Computed values

beta-Si3N4 (space group P63/m) (-1.2% biaxial strain in the (0001) plane) was studied in PBEsol, where its calculated band gap equals 3.97 eV. Experimentally, unstrained Si3N4 (amorphous) has a band gap of 5.0 eV (298 K).

Within PBE+U, BeMn2GeO4 (space group C222_1) is found to have a calculated E_CBM − E_VBM over the mesh k-points only (may exceed the true E_g, taken as 0 if below 0.1 eV) of 1.75 eV.

NbO2 (niobium dioxide) (space group C2/m) was studied in PBE, where its ρ equals 5.023 g/cm3, its average nearest-neighbor distance equals 1.938 Å, its a equals 13.27 Å, its b-axis length equals 3.887 Å, its length of lattice vector c equals 6.872 Å and its interaxial angle β in the conventional cell equals 111.3 degrees. Measurements on NbO2 (I41/a) find a density of 5.9 g/cm³ (X-ray).

Within PBE, Cs2Pt3S2Se2 (space group Fmm2) ((001) biaxial strain, ε_∥ = +2%, ε_⊥ = 0) (remark: doubtful) is found to have an effective mass of electrons of 1.10 m_0.

BiSbTe3 (space group R3m) was studied in r2SCAN+D3(BJ) (remark: doubtful), where its density of states N(E) averaged over approximately E_F ± 0.2 eV equals 0.084 states/eV per atom.

BaSnO2F2 (space group R3m) was studied in PBE, where its calculated band gap equals 1.43 eV.

Within PBEsol, a nanosheet of WVS4 (tungsten vanadium sulfide) (biaxial in-plane strain ε = +2.4%) is found to have an electron work function of 5.97 eV.

ordered Ga0.875Al0.125N (space group Cm) (uniaxial strain ε = -1.5% along [010]) was studied in GLLB-SC, where its effective mass of electrons equals 0.20 m_0.

Within LDA, HfSe2 (hafnium diselenide) (space group Pa-3) is found to have a compression modulus of 104 GPa.

A sheet of ZrTiSe3Te was studied in r2SCAN, where its calculated band gap equals 0.00 eV.

A nanosheet of CoTiO2Br2 (-1% in-plane uniaxial strain perpendicular to the shortest lattice vector) was studied in LDA (remark: doubtful), where its density of states N(E) averaged over approximately E_F ± 0.2 eV equals 0.541 states/eV per atom and its DOS spin polarization near E_F equals -92.24 %.

Within r2SCAN+rVV10, PbSi3C3Sn (space group P3m1) ((0001) biaxial strain, ε_∥ = +1.6%, ε_⊥ = 0) (remark: doubtful: the k-mesh, or the interpolation on it, may be too coarse) is found to have a density of states N(E) averaged over approximately E_F ± 0.2 eV of 0.191 states/eV per atom.

Within EAM (force field), ordered W0.5Mo0.5 (space group Cmmm) (under 6 GPa) is found to have a mean atomic volume of 15.5 Å³/atom.

NbSi6C7 (space group R3m) was studied in r2SCAN+rVV10, where its mean atomic volume equals 10.9 Å³/atom.

Within vdW-DF-C09, Pb2MgSe2Te (space group P-3m1) (uniaxial strain ε = +2.4% along [0001]) is found to have a mean atomic volume of 28.1 Å³/atom.

Within PBEsol, Be4La2YScO10 (space group P1) (uniaxial strain ε = -2% along [001]) is found to have a mean atomic volume of 10.5 Å³/atom.

Within BLYP, InY3Al2N6 (indium yttrium aluminum nitride) (space group P3m1) is found to have a m_h* (harmonic average over directions) of 0.840 m_0.

Within PET-OMat-S (machine-learned potential), Co6ZrNiGe5 (cobalt zirconium nickel germanide) (space group P-6m2) is found to have an E_f of -0.24 eV atom⁻¹.

CaTiB4C4 (space group P4/m) (-2% biaxial strain in the (001) plane) was studied in LDA, where its density of states N(E) averaged over approximately E_F ± 0.2 eV equals 0.136 states/eV per atom.

Within PBE, Cu2InGaO4 (copper indium gallium oxide) (space group P-3m1) ((0001) biaxial strain, ε_∥ = +2.4%, ε_⊥ = 0) is found to have a calculated smallest direct gap of 0.654 eV.

Nb4CN3 (space group Pmm2) was studied in PBE, where its a equals 3.014 Å, its b-axis length equals 11.02 Å, its length of lattice vector c equals 5.213 Å, its ρ equals 8.161 g/cm3 and its average nearest-neighbor distance equals 2.202 Å.

Within SevenNet-0 (machine-learned potential), Sc2H3P3O9 (space group P6_3/m) (remark: without LO-TO splitting) is found to have a top zone-centre optical mode of 2400 cm-1.

LaEuAl8 intermetallic (space group Cmmm) was studied in PET-OMat-S (machine-learned potential), where its G_H equals 26.78 GPa and its aggregate Young's modulus Y (VRH) equals 70.46 GPa.

Within WC, ordered HgS0.5Se0.5 (space group R-3m) (remark: doubtful: it includes the strain energy of another functional's geometry) is found to have an E_f of -0.10 eV atom⁻¹.